Computed values

Mn₆B₂Si [Immm] (-0.8% equibiaxial strain in (100)) was studied in PBEsol, where its density of states within about 0.4 eV of the Fermi level equals 1.094 states/eV per atom, its energy relative to the unstrained cell equals 2.119 meV/atom and its mean in-plane stress, positive in tension equals -4.496 GPa.
Ca₄Ag₄Bi₃Sb (calcium silver bismuth antimonide) [I4mm] was studied in PBEsol, where its density of states within about 0.4 eV of the Fermi level equals 0.126 states/eV per atom, its shear modulus (Hill average) equals 21.11 GPa, its Young's modulus (Hill average) equals 55.33 GPa, its elastic constant C11 equals 69.78 GPa, its elastic constant C12 equals 34.63 GPa and its elastic constant C13 equals 37.42 GPa.